According to RPBE, AcAg2Cd8Tl (210) in I41/amd, No. 141 (slab: large) (remark: relaxed again to a volume 9% larger than its try's) has an E_ad of H using RPBE of 0.07 eV, a RPBE-calculated adsorption energy E_ads for CO of -0.49 eV and an E_ads(H) − E_ads(CO) (RPBE) of 0.55 eV.

According to RPBE, the (100) surface of Hf3As3Te in I-43m has an E_ad of H using RPBE of 0.30 eV, a RPBE-calculated adsorption energy E_ads for OH of -0.77 eV and an E_ads(H) − E_ads(OH) (RPBE) of 1.07 eV.

At the RPBE level, the (0001) surface of Pd5Pb in P-3m1 (slab: large) shows an E_ad of H using RPBE of -0.49 eV, an E_ad of S using RPBE of -0.89 eV and a ΔE_H* − ΔE_S* (RPBE) of 0.40 eV.

According to RPBE, AgHZr (001) in P4/nmm, No. 129 has an E_ad of H using RPBE of -0.02 eV, an E_ad of N using RPBE of -0.21 eV and a ΔE_H* − ΔE_N* (RPBE) of 0.20 eV.

At the RPBE level, Mo2N6Pd2Ta5 (0001) in R3m, No. 160 shows an E_ad of H using RPBE of 0.17 eV.

According to RPBE, the (110) surface of Cu4Pd12S7 in I-43m has an E_ad of H using RPBE of -0.12 eV.

At the RPBE level, Cu4LaP2 (211) in P42/mnm, No. 136 (remark: relaxed again to a volume 11% larger than its try's) shows an E_ad of H using RPBE of -0.33 eV, a RPBE-calculated adsorption energy E_ads for CH3 of 0.61 eV and an E_ads(H) − E_ads(CH3) (RPBE) of -0.94 eV.

According to RPBE, the (111) surface of NiIr7 in Fm-3m has an E_ad of H using RPBE of -0.36 eV, a RPBE-calculated adsorption energy E_ads for OH of 0.46 eV and an E_ads(H) − E_ads(OH) (RPBE) of -0.82 eV.

At the RPBE level, CdPd5 (001) in C2/m, No. 12 (slab: large) shows an E_ad of H using RPBE of -0.23 eV, an E_ad of S using RPBE of -0.56 eV and a ΔE_H* − ΔE_S* (RPBE) of 0.33 eV.

According to RPBE, NScTi (110) in P4/nmm, No. 129 (slab: large) has an E_ad of H using RPBE of -0.80 eV, an E_ad of S using RPBE of -3.36 eV and a ΔE_H* − ΔE_S* (RPBE) of 2.56 eV.

At the RPBE level, CuW4Zr (001) in P4/nmm, No. 129 (slab: large) shows an E_ad of H using RPBE of -0.62 eV, an E_ad of N using RPBE of -3.14 eV and a ΔE_H* − ΔE_N* (RPBE) of 2.52 eV.

At the RPBE level, the (010) surface of Mg3Ni2 in Cmmm shows an E_ad of H using RPBE of -0.34 eV.